First-principles data

formula & space group & functional & energy separation between the two highest valence bands [eV] \\
\hline
Ba5Dy8Zn4O21 & I4/m & DFT (r2SCAN) & 0.01 \\
InLi$_{4}$O$_{6}$Sb & C2, No. 5 & DFT (r2SCAN) & 0.01 \\
K$_{2}$Se$_{6}$Y$_{2}$Zr & C2/m, No. 12 & r2SCAN+rVV10 & 0.00 \\
CaCdF$_{4}$ & P4/mmm, No. 123 & DFT (r2SCAN) & 0.33 \\
C$_{10}$H$_{28}$N$_{32}$O$_{8}$ & P$\bar{1}$, No. 2 & r2SCAN+rVV10 & 0.58 \\
Na4AgAt5 & R-3m & r2SCAN+rVV10 & 0.00 \\
Rb2KAg3Bi2 & R-3m & r2SCAN+rVV10 & 0.02 \\
AsS$_{6}$Sb$_{3}$ & P2$_{1}$/m, No. 11 & r2SCAN+rVV10 & 0.17 \\
C40 CrSi2 & P6222 & DFT (r2SCAN) & 0.50 \\
InLi$_{4}$S$_{8}$Sc$_{3}$ & R$\bar{3}$m, No. 166 & DFT (r2SCAN) & 0.00 \\
Bi$_{4}$Cs$_{6}$O$_{9}$ & P$\bar{1}$, No. 2 & DFT (r2SCAN) & 0.01 \\
Cl$_{2}$IK$_{7}$O$_{2}$ & I4/mmm, No. 139 & r2SCAN+rVV10 & 0.00 \\
Rb2UF8 & Imm2 & DFT (r2SCAN) & 0.00 \\
Cs$_{2}$HgO$_{4}$Pb & C2, No. 5 & DFT (r2SCAN) & 0.18 \\
Br$_{8}$Hg$_{2}$PdRb$_{2}$ & C2/m, No. 12 & r2SCAN+rVV10 & 0.05 \\
AsS$_{3}$Sc & Pnma, No. 62 & r2SCAN+rVV10 & 0.00 \\
F$_{10}$MgTe$_{2}$ & Ibam, No. 72 & r2SCAN+rVV10 & 0.00 \\
Li3CeCl7 & Cm & r2SCAN+rVV10 & 0.07 \\
BaO$_{8}$Si$_{3}$Zn & P$\bar{1}$, No. 2 & DFT (r2SCAN) & 0.00 \\
AgF$_{5}$Zn & P$\bar{1}$, No. 2 & DFT (r2SCAN) & 0.44 \\
PrSmCl3 & C2/m & r2SCAN+rVV10 & 0.22 \\
C$_{11}$H$_{11}$N$_{3}$S$_{2}$ & P$\bar{1}$, No. 2 & r2SCAN+rVV10 & 0.01 \\
Bi$_{2}$Br$_{9}$Rb$_{3}$ & P2$_{1}$/c, No. 14 & r2SCAN+rVV10 & 0.00 \\
Cl$_{6}$NaRhTl$_{2}$ & Fm$\bar{3}$m, No. 225 & r2SCAN+rVV10 & 0.00 \\
C$_{26}$H$_{20}$B$_{2}$F$_{8}$N$_{8}$Pd & P$\bar{1}$, No. 2 & r2SCAN+rVV10 & 0.13 \\
Bi$_{3}$O$_{12}$ScTi$_{3}$ & Pc, No. 7 & DFT (r2SCAN) & 0.09 \\
La$_{5}$NaSe$_{8}$ & I$\bar{4}$, No. 82 & r2SCAN+rVV10 & 0.00 \\
C$_{10}$H$_{6}$OS$_{2}$ & P2$_{1}$2$_{1}$2$_{1}$, No. 19 & r2SCAN+rVV10 & 0.00 \\
Rb3K2AgBr6 & C2/m & r2SCAN+rVV10 & 0.00 \\
Cl$_{7}$Cs$_{3}$Ti & P4/mbm, No. 127 & r2SCAN+rVV10 & 0.00 \\
O$_{3}$SrZr & P4mm, No. 99 & DFT (r2SCAN) & 0.00 \\
H$_{6}$Na$_{2}$O$_{6}$Pb & R$\bar{3}$, No. 148 & r2SCAN+rVV10 & 0.02 \\